Simulation summary

EtCp–SiI2 bond scission in adsorbed cyclo[C(CH2CH3)(SiI2)CHCHCHCH] on Ni/Si-terminated NiSi(111) (both fragments adsorbed) by harmonic transition-state theory on rev-vdW-DF2 (remark: this method missed its lab check on barriers; the surface itself rearranges; a bond is so stretched that an adsorbate may be little more than its pieces) -> log10(k_rev/s⁻¹) at 300 °C, per site at unit coverages 2.1
reaction CuH* + H* → Cu* + H2* on Al-terminated θ-CuAl2(001) by harmonic transition-state theory on optB88-vdW//rev-vdW-DF2 (remark: the same calculation in rev-vdW-DF2 missed its lab check on barriers; the surface itself rearranges; the saddle is only one stage's, and another may be higher; DFT didn't follow the whole path) -> log10(k_rev/s⁻¹) at 300 °C, per site at unit coverages 7.1
the reaction H2O* + O* → 2 OH* on Mo/N-terminated β-Mo2N(001) by harmonic transition-state theory on RPBE//rev-vdW-DF2 (remark: a lower minimum than the products' lies just after the saddle; no saddle, as the path falls straight to the products) -> log10(k_rev/s⁻¹) at 300 °C, per site at unit coverages 11.9
NH2* → NH* + H* on Mo(110) at a NH precoverage of 12.5 nm⁻², slab area 1.12 × 10⁻¹⁴ cm² per cell by harmonic transition-state theory on RPBE//rev-vdW-DF2 (remark: the layer rearranges into a higher form than its reference, and a lower one may exist; the barrier may be too high, as the path starts above the reactants' lowest state) -> log10(k_rev/s⁻¹) at 300 °C, per site at unit coverages 1.7
the reaction SiBr2I* → SiBr2* + I* on Si-terminated C49-TiSi2(021) (axes a < c < b) by harmonic transition-state theory on optB88-vdW//rev-vdW-DF2 (remark: the same calculation in rev-vdW-DF2 missed its lab check on barriers; a lower path, on which other bonds change too, may exist; the barrier may be far too high, as the path may not begin at the reactant's lowest pose) -> log10(k_rev/s⁻¹) at 300 °C, per site at unit coverages 3.8
the reaction SiI3OH* → SiI2OH* + I* on Si-terminated tetragonal MoSi2(112) by harmonic transition-state theory on RPBE//rev-vdW-DF2 -> log10(k_rev/s⁻¹) at 300 °C, per site at unit coverages -0.8, log10 of the reactive uptake coefficient per gas-surface collision at T = 300 °C -9.0
the reaction SiH2OC(CF3)(CHC(CF3)(O))* → hfac* + SiH2* on Ir(111), hfac: hexafluoroacetylacetonate by harmonic transition-state theory on r2SCAN+rVV10//rev-vdW-DF2 (remark: the same calculation in rev-vdW-DF2 missed its lab check on barriers; further bonds break past the saddle) -> log10(k_rev/s⁻¹) at 300 °C, per site at unit coverages 7.5
the reaction AlHF* → AlF* + H* on Rh(111) by harmonic transition-state theory on rev-vdW-DF2 (remark: this method missed its lab check on barriers) -> log10(k_rev/s⁻¹) at 300 °C, per site at unit coverages 12.5